DFT results

crystal & space group & system & functional & remark & result \\
\hline
Pb2Al & I4/mmm & - & WC & - & average DOS within approximately ±0.2 eV of the Fermi level 0.631 states/eV per atom \\
CdSnS3 & - & sheet, +1.5% biaxial strain in its plane & PBE+D3 & - & average DOS within approximately ±0.2 eV of the Fermi level 0.328 states/eV per atom; E_strain 2.031 meV atom⁻¹; average in-plane stress σ_2D (+ tensile, − compressive) 1.089 N/m \\
In2Ca & P6_3/mmc & - & r2SCAN & - & average DOS within approximately ±0.2 eV of the Fermi level 0.127 states/eV per atom \\
2H-NbS2 & P63/mmc & - & PBE+D3(BJ) & - & average DOS within approximately ±0.2 eV of the Fermi level 0.865 states/eV per atom \\
rutile VO2 & - & - & PBEsol & - & average DOS within approximately ±0.2 eV of the Fermi level 0.503 states/eV per atom; degree of spin polarisation around E_F 82.17 %; largest local magnetic moment (spin contribution) 0.794 Bohr magnetons \\
CdGeBi4P2 & P-6m2 & at 3 GPa & PBEsol & doubtful & average DOS within approximately ±0.2 eV of the Fermi level 0.424 states/eV per atom \\
NbTi2CN2 & P3m1 & - & PBEsol & - & average DOS within approximately ±0.2 eV of the Fermi level 0.377 states/eV per atom \\
Mn2SbPSe6 & R3 & - & rVV10 & - & average DOS within approximately ±0.2 eV of the Fermi level 0.368 states/eV per atom; degree of spin polarisation around E_F 84.74 %; largest local magnetic moment (spin contribution) 3.758 Bohr magnetons \\
Zn4CuO5 & R3m & - & PBE & - & average DOS within approximately ±0.2 eV of the Fermi level 0.356 states/eV per atom; largest local magnetic moment (spin contribution) 0.000 Bohr magnetons \\
NbZnLa2O6 & P4/mmm & cell parameters taken from La2ZnVO6 & PBE & - & average DOS within approximately ±0.2 eV of the Fermi level 0.341 states/eV per atom \\
MoNb3O6 & R3 & - & r2SCAN & - & average DOS within approximately ±0.2 eV of the Fermi level 0.650 states/eV per atom \\
InGd & Pm-3m & cell parameters taken from CaIn & PBEsol+SOC & doubtful & average DOS within approximately ±0.2 eV of the Fermi level 1.355 states/eV per atom \\
Nb4C3 & R-3m & -1.5% uniaxial strain along [11-20] & PBEsol & doubtful: the cells may differ in a second way, such as a distortion that only some of them made, so their differences needn't come from the stated change & average DOS within approximately ±0.2 eV of the Fermi level 0.337 states/eV per atom; E_strain 1.916 meV atom⁻¹; uniaxial tensile stress (negative in compression) -5.678 GPa \\
Au2O2Se & I4/mmm & - & PBE & doubtful & average DOS within approximately ±0.2 eV of the Fermi level 0.818 states/eV per atom \\
AgZr2 & I4/mmm & P = 1.5 GPa & PBE & - & average DOS within approximately ±0.2 eV of the Fermi level 0.663 states/eV per atom; mean Fermi speed 4.104 10⁵ m/s \\
IrSi2 & Fm-3m & -1.2% [001] uniaxial strain & PBEsol & - & average DOS within approximately ±0.2 eV of the Fermi level 0.342 states/eV per atom; mean Fermi speed 8.141 10⁵ m/s; E_strain 0.016 meV atom⁻¹; uniaxial tensile stress (negative in compression) -0.258 GPa \\
AgO & P4_2/mmc & ε_biax = +1.6% in the (001) plane & PBEsol & - & average DOS within approximately ±0.2 eV of the Fermi level 0.424 states/eV per atom; mean Fermi speed 3.734 10⁵ m/s; E_strain 2.180 meV atom⁻¹; mean in-plane stress σ_∥ (positive = tensile) 1.763 GPa \\
Ni5Sc & P6/mmm & - & LDA & - & average DOS within approximately ±0.2 eV of the Fermi level 1.234 states/eV per atom; largest local magnetic moment (spin contribution) 0.000 Bohr magnetons \\
RhCo & Pm-3m & - & PBEsol & - & average DOS within approximately ±0.2 eV of the Fermi level 1.525 states/eV per atom; mean Fermi speed 2.969 10⁵ m/s; degree of spin polarisation around E_F -73.11 %; largest local magnetic moment (spin contribution) 2.148 Bohr magnetons \\
Ga-I & - & ε_biax = +1.2% in the (100) plane & PBE & - & average DOS within approximately ±0.2 eV of the Fermi level 0.225 states/eV per atom; E_strain 1.156 meV atom⁻¹; mean in-plane stress σ_∥ (positive = tensile) 0.761 GPa \\
NbRuSr2O6 & P4/mmm & - & SCAN & - & average DOS within approximately ±0.2 eV of the Fermi level 0.466 states/eV per atom; largest local magnetic moment (spin contribution) 0.000 Bohr magnetons \\
AlCuCoTi & P4mm & - & PBE & - & average DOS within approximately ±0.2 eV of the Fermi level 0.714 states/eV per atom; mean Fermi speed 2.940 10⁵ m/s \\
TiAs & P6_3/mmc & ε_biax = +1% in the (0001) plane & PBE & - & average DOS within approximately ±0.2 eV of the Fermi level 0.490 states/eV per atom; E_strain 1.748 meV atom⁻¹; mean in-plane stress σ_∥ (positive = tensile) 1.718 GPa \\
Cu2AuIn2 & P3m1 & on the lattice of Ni2AuIn2 & r2SCAN & - & average DOS within approximately ±0.2 eV of the Fermi level 0.230 states/eV per atom \\